{"compound": "a-InGaZnO₄ at a low density of 5.24 g/cm³", "system": "In atom (neighbours O at 2.09, 2.10, 2.15, 2.29, 2.29 and 2.43 Å; nearest metal Zn at 2.98 Å; 4.87 Å from the defect) at an O vacancy holding one H (charge 0; as H on metal; the missing O was bonded to 2 Ga and 1 Zn; nearest metals Ga at 1.8 Å, Ga at 2.0 Å, Zn at 2.3 Å, In at 3.4 Å and In at 3.9 Å)", "method": "HSE06 on r2SCAN geometries", "remark": "not checked against measurements; a learned potential made the glass; it may ionize in a larger cell; this method's Ga and In couplings were 30 to 70% too small in two measured radicals; the isotropic part lacks core polarization; this form is never the stable one in HSE06", "isotropic part of the ¹¹⁵In hyperfine tensor [MHz]": 105, "¹¹⁵In hyperfine coupling tensor principal component (smallest in magnitude) [MHz]": 103, "principal ¹¹⁵In hyperfine coupling constant of intermediate magnitude [MHz]": 103, "A_max(¹¹⁵In) (hyperfine principal value of largest magnitude) [MHz]": 111}